Simulation summary

PET-OMAD-S (machine-learned potential) gives ordered In0.5Al0.5P0.25Sb0.75 (space group P3m1, no. 156) a V/N of 29 Å³/atom.
DFT (r2SCAN) predicts that AlB2N3 (space group I-4m2) (+1.5% biaxial strain in the (110) plane) has a strain energy of 5.811 meV atom⁻¹ and an average of the two in-plane principal stresses (tension taken as positive) of 8.725 GPa.
SCAN gives La3SnP4 (space group Pm-3m) a formation energy per atom of -1.2 eV atom⁻¹.
DFT (PBEsol) gives Ti4WRu3 (space group P4/mmm) a formation energy per atom of -0.6 eV atom⁻¹.
SevenNet-0 (machine-learned potential) gives Sr2CaMg3 (space group P4/mmm, no. 123) a G_H of 8.99 GPa, a polycrystalline Young's modulus (Hill) of 23.48 GPa, a c11 of 26.52 GPa, a c12 of 16.52 GPa, a c13 of 17.23 GPa and a c33 of 26.77 GPa.
rVV10 gives PtSSe (space group P3m1, no. 156) (at 4 GPa) a density of states within about 0.4 eV of the Fermi energy of 0.261 states/eV per atom.
DFT (r2SCAN) predicts that Nb3Co2Cu (space group P-3m1, no. 164) (-1% uniaxial strain along [11-20]) has a wavenumber of the lowest-lying optical phonon at the Brillouin zone centre (negative if imaginary) of 112.7 cm^-1.
DFT (PBEsol) gives ZrNbTiN3 (space group P6322, no. 182) a V/N of 11 Å³/atom.
OFR2 gives Ca2SnSe3 (space group P-3m1, no. 164) a m_e* of 0.26 mₑ.
hybrid DFT (HSE06) gives Ti2In (space group Cmcm, no. 63) (-0.75% biaxial strain in the (001) plane) a density of states within about 0.2 eV of the Fermi energy of 0.493 states/eV per atom, a strain energy of 1.792 meV atom⁻¹ and an average of the two in-plane principal stresses (tension taken as positive) of -2.172 GPa.
hybrid DFT (HSE06) predicts that In2GaTe3 (space group P-3m1, no. 164) (-2% biaxial strain in the (0001) plane) has a density of states within about 0.2 eV of the Fermi energy of 0.404 states/eV per atom.
PET-MAD-S 1.6 (machine-learned potential) predicts that KLaPbF6 (space group P3, no. 143) has a formation energy per atom of -3.6 eV atom⁻¹.